Cu2HgSiS4 [I-42m]; HSE06; calculated smallest valence-to-conduction band separation at the same k-point 1.56 eV; calculated electronic band gap Eg with SOC included 1.55 eV; calculated lowest direct bandgap including spin-orbit interaction 1.55 eV
Cr1 Rb2 Se2 [Ibam]; HSE06; calculated smallest valence-to-conduction band separation at the same k-point 2.19 eV